formula  space group  case  theory  result
intermetallic Y₂AuSn  Fm3̄m, No. 225  -  r2SCAN+rVV10  largest atomic moment 0.19 μB; magnetisation 0.09 T; size of the spin polarisation at Fermi level 33 %; lead of parallel spins over the best other order 9 meV per magnetic atom
Hf₂CuSi₄ (hafnium copper silicide)  Cmcm, No. 63  (061) slab  DFT-r2SCAN  surface energy 1.69 J/m²
ZrNb2C3  Immm  -  r2SCAN, from the optical spectrum  plasma energy of the free electrons 6.11 eV
β-CdP2  P43212  -  r2SCAN+rVV10  lattice thermal conductivity in its best direction at 300 K by the Boltzmann equation in r2SCAN 8.43 W/(m K)
MnNiAs (manganese nickel arsenide)  Pnma, No. 62  (111) slab  DFT-r2SCAN  work function 4.49 eV
intermetallic Sr₂Rh₃Sn  R3̄m, No. 166  -  DFT-r2SCAN  volume 20.6 Å³ per atom
LaNb₂Ge₂ (lanthanum niobium germanide)  I4/mmm, No. 139  (116) slab  DFT-PBEsol  surface energy 1.75 J/m²
ZrS₃ (zirconium sulfide)  P2₁/m, No. 11  -  r2SCAN+D4  volume 21.1 Å³ per atom